When N on the B site adjacent to B on the N site (NB–BN) in hexagonal BN is calculated with PBE0, the binding energy (positive if they attract) (B_N(0) + N_B(+1) → B_N–N_B(+1)) is 5.33 eV, the binding energy (positive if they attract) (B_N(0) + N_B(0) → B_N–N_B(0)) is 6.87 eV and the binding energy (positive if they attract) (B_N(-2) + N_B(0) → B_N–N_B(-2)) is 8.73 eV.
When a substitutional S impurity at the N site adjacent to a substitutional Mg impurity at the Al site (SN–MgAl) in wurtzite AlN (space group P63mc) is calculated with DFT-HSE06, the binding energy (positive if they attract) (Fermi level at the valence band's top) is 0.35 eV, the binding energy (positive if they attract) (Fermi level at mid-gap) is 0.74 eV, the binding energy (positive if they attract) (Fermi level at the conduction band's bottom) is 0.44 eV and the binding energy (positive if they attract) (between neutral defects) is 5.36 eV.
When a substitutional Hf impurity at the La site adjacent to a substitutional Ge impurity at the La site (HfLa–GeLa) in hexagonal La2O3 (space group P-3m1) is calculated with DFT-HSE06 (remark: the host may rearrange around Ge_La–Hf_La(0); a level of Hf_La(0) may be missing), the binding energy (positive if they attract) (between neutral defects) is 2.67 eV.
When a substitutional Zr impurity at the Al site adjacent to a substitutional C impurity at the O site (ZrAl–CO) in alpha-Al2O3 (space group R-3c) is calculated with DFT-HSE06, the binding energy (positive if they attract) (Fermi level at mid-gap) is 1.23 eV and the binding energy (positive if they attract) (between neutral defects) is 3.62 eV.
We ran DFT-r2SCAN on a substitutional Mg impurity at the Hf site adjacent to a substitutional Mg impurity at the Hf site (MgHf–MgHf) in HfZrO4 (space group Pc) (alloy in an ordered configuration) (remark: the host may rearrange around Mg_Hf–Mg_Hf(-2)) and found that its binding energy (positive if they attract) (Mg_Hf(-1) + Mg_Hf(-1) → Mg_Hf–Mg_Hf(-2)) is 0.91 eV.
We ran DFT-HSE06 on substitutional S adjacent to substitutional Al (SGe–AlGe) in diamond-cubic Ge (space group Fd-3m) and found that its binding energy (positive if they attract) (Al_Ge(-1) + S_Ge(+2) → Al_Ge–S_Ge(+1)) is 1.17 eV, its binding energy (positive if they attract) (Al_Ge(-1) + S_Ge(+1) → Al_Ge–S_Ge(0)) is 0.93 eV and its binding energy (positive if they attract) (Al_Ge(-1) + S_Ge(0) → Al_Ge–S_Ge(-1)) is 0.77 eV.
When Li in an interstitial position adjacent to a substitutional La impurity at the Hf site (Li_i–La_Hf) in m-HfO2 is calculated with DFT-HSE06 (remark: some electrons of La_Hf–Li_i(-2) may be the host's own; some electrons of Li_i(-1) may be the host's own), the binding energy (positive if they attract) (Fermi level at the conduction band's bottom) is 0.01 eV.
When a substitutional Sn impurity at the Ga site adjacent to a substitutional C impurity at the Ga site (SnGa–CGa) in alpha-GaN is calculated with DFT-r2SCAN, the binding energy (positive if they attract) (C_Ga(+1) + Sn_Ga(+1) → C_Ga–Sn_Ga(+2)) is -0.33 eV.